Computed values

We ran GGA-PBE on the IrCoSi₂(100) surface (P2₁, No. 4) (9.2 Å film) and found that its surface energy is 2.13 J/m².

We ran GGA-PBE on a film, in (010) orientation, of CoFe (about 10 Å thick ({110} on the underlying cubic axes), with Mn for the outermost Fe) and found that its mean distance to the nearest neighbour is 2.420 Å, its height between the outermost atoms is 8.406 Å and its distance from a replaced site to the nearest atom of the rest of the film is 2.463 Å.

When Zn₆Te₂SSe₃ (C2, No. 5) is calculated with PBE+D3, the hole mass (harmonic mean over directions) is 0.238 m_e and the energy of mixing from Zn2SSe and Zn2TeSe in the P-4m2 structure is 4.826 meV/atom.

When a C dopant on a Ge site (C_Ge) (site 2 of 2) in GeSi₆ (Cm, No. 8) (1 in 6) is calculated with r²SCAN, the lattice constant a is 6.628 Å, the lattice constant b is 3.826 Å, the lattice constant c is 21.98 Å, the mean distance from the doped site to its 4 nearest neighbours is 2.002 Å and the change in volume per atom is -3.124 %.

When neutral Bi on the Sb site (Bi_Sb) (next to 1 Se and 5 Te) in Bi₂Sb₂SeTe₅ (P1, No. 1) (30-atom cell, from the pure elements) is calculated with PET-OMat-S+D3(BJ) (machine-learned potential), the formation energy is -0.23 eV.

We ran PET-OMAD-S (machine-learned potential) on the LaAu₂(101̄1) surface (P6/mmm, No. 191) (5.4 Å film) and found that its surface energy is 0.75 J/m².

We ran rev-vdW-DF2 on Sb substituting for S in FeS (P4/nmm) (12.5% Sb) and found that its lattice constant a is 3.579 Å, its lattice constant c is 5.260 Å, its mean distance from the doped site to its 4 nearest neighbours is 2.515 Å and its change in volume per atom is 6.194 %.

When a Sn dopant on a Si site (Sn_Si) in CoNi₃Si₈ (Pm3̄m, No. 221) (1 in 16) is calculated with GGA-PBE, the lattice constant a is 5.472 Å, the mean distance from the doped site to its 4 nearest neighbours is 2.468 Å and the change in volume per atom is 3.754 %.

We ran r²SCAN on MgGeAs₂ (I4̄2d, No. 122) and found that its formation energy is -0.37 eV per atom.

We ran HSE06@PBE on the (010) surface of Cd3SeTe2 (Imm2) (20.2 Å film) and found that its electron affinity is 4.20 eV.

When the InGaNAs(112̄0) surface (P3m1, No. 156) (3.7 Å film) is calculated with r²SCAN, the electron affinity is 3.45 eV.

When InGaSeTe (R3m, No. 160) is calculated with SCAN (remark: doubtful: it includes the strain energy of another functional's geometry), the formation energy is -0.49 eV per atom.